vdW-DF3-opt2 predicts that monoclinic Cs₂In₂As₂O (C2/m, #12) has a directional harmonic mean hole mass ⟨1/mh*⟩⁻¹ of 0.669 m_0.

LDA predicts that a sheet of monoclinic Ge₄SSe₃ (P2₁/m, #11) (2-layer) has a directional harmonic mean hole mass ⟨1/mh*⟩⁻¹ of 0.405 m_0.

r²SCAN+rVV10 predicts that a sheet of triclinic In₂SiS₂Se (P1̄, #2) (1L) (remark: doubtful) has a directional harmonic mean hole mass ⟨1/mh*⟩⁻¹ of 2.610 m_0.

r²SCAN gives trigonal ZnGeWO₆ (P3̄1c, #163) (remark: doubtful) a directional harmonic mean hole mass ⟨1/mh*⟩⁻¹ of 1.047 m_0.

GGA-PBEsol predicts that triclinic RbNbI₂Cl₄ (P1̄, #2) (remark: doubtful) has a directional harmonic mean hole mass ⟨1/mh*⟩⁻¹ of 1.444 m_0.

rVV10 gives a sheet of GaCl (C2/m) (3 layers) (remark: doubtful: the gap is so narrow that the bands may be inverted) a directional harmonic mean hole mass ⟨1/mh*⟩⁻¹ of 0.042 m_0.

SCAN predicts that monoclinic Ga₂AlP₂Sb (Cm, #8) (remark: doubtful) has a directional harmonic mean hole mass ⟨1/mh*⟩⁻¹ of 0.196 m_0.

r²SCAN predicts that tetragonal LiCu₂AgCl₄ (I4̄, #82) has a directional harmonic mean hole mass ⟨1/mh*⟩⁻¹ of 2.485 m_0, a median of the optical transition energies of 8.707 eV and an E_mix (ref. LiAg₃Cl₄ and LiCu₃Cl₄, both I4̄2m) of 3.666 meV atom⁻¹.

WC gives orthorhombic Cs₄Au₄I₇Br₅ (Cmm2, #35) a directional harmonic mean hole mass ⟨1/mh*⟩⁻¹ of 0.116 m_0.

r²SCAN predicts that Rb3Lu2ScPo6 (C2/m) has a directional harmonic mean hole mass ⟨1/mh*⟩⁻¹ of 0.244 m_0, a polycrystalline shear modulus in the Voigt-Reuss-Hill approximation of 17.04 GPa, a modulus of elasticity (Hill average) of 42.43 GPa, an E_mix (ref. RbScPo₂ and RbLuPo₂, both R3̄m) of 1.666 meV atom⁻¹, a Hill-averaged Poisson ratio of 0.245 and an isotropic aggregate VP of 2.707 km/s.

rev-vdW-DF2 predicts that monoclinic Hg₄SeS₃ (Pm, #6) has a directional harmonic mean hole mass ⟨1/mh*⟩⁻¹ of 0.719 m_0.

rev-vdW-DF2 gives a sheet of monoclinic BiSb₃SeTe₅ (Cm, #8) (1L) (remark: doubtful) a directional harmonic mean hole mass ⟨1/mh*⟩⁻¹ of 0.274 m_0.

GGA-PBEsol gives monoclinic CaH₂PbO₂Br₂ (Cm, #8) a directional harmonic mean hole mass ⟨1/mh*⟩⁻¹ of 1.564 m_0, a polycrystalline shear modulus in the Voigt-Reuss-Hill approximation of 12.89 GPa, a modulus of elasticity (Hill average) of 34.19 GPa, a Hill-averaged Poisson ratio of 0.326 and an isotropic aggregate VP of 3.110 km/s.

HSE06 gives FrKCl2 (R-3m) (remark: doubtful) a directional harmonic mean hole mass ⟨1/mh*⟩⁻¹ of 1.665 m_0.

LDA gives tetragonal Be₂SnGeP₄ (I4̄, #82) a directional harmonic mean hole mass ⟨1/mh*⟩⁻¹ of 0.240 m_0.

LDA predicts that orthorhombic ZnIn₂Se₂S₂ (Cmm2, #35) has a directional harmonic mean hole mass ⟨1/mh*⟩⁻¹ of 0.284 m_0 and an E_mix (ref. ZnIn₂Se₄ and ZnIn₂S₄, both P4̄2m) of 2.157 meV atom⁻¹.

GGA-PBEsol predicts that orthorhombic Sc₂NbVO₈ (Amm2, #38) (remark: doubtful) has a directional harmonic mean hole mass ⟨1/mh*⟩⁻¹ of 2.145 m_0.

mTASK gives monoclinic KTlI₂ (C2/m, #12) a directional harmonic mean hole mass ⟨1/mh*⟩⁻¹ of 1.349 m_0.

EV93 predicts that YScSe2O6F2 (Pm) (remark: doubtful) has a directional harmonic mean hole mass ⟨1/mh*⟩⁻¹ of 2.191 m_0.

MS1 gives orthorhombic Cd₄HgSeTe₄ (Imm2, #44) a directional harmonic mean hole mass ⟨1/mh*⟩⁻¹ of 0.150 m_0.

mTASK predicts that monoclinic Al₃B₅N₅P₃ (Cm, #8) has a directional harmonic mean hole mass ⟨1/mh*⟩⁻¹ of 0.427 m_0.

HSE06 predicts that orthorhombic Mg₂TiSiN₄ (Pmn2₁, #31) has a directional harmonic mean hole mass ⟨1/mh*⟩⁻¹ of 1.239 m_0.

vdW-DF2 gives monoclinic V₂SeS₃H₂ (Pm, #6) a directional harmonic mean hole mass ⟨1/mh*⟩⁻¹ of 1.643 m_0, a median of the optical transition energies of 3.074 eV and an E_mix (ref. VSe₂H and VS₂H, both R3m) of -1.36 meV atom⁻¹.

PBEsol+D3(BJ) gives Rb2HOCl (P21/m) (remark: doubtful) a directional harmonic mean hole mass ⟨1/mh*⟩⁻¹ of 9.289 m_0.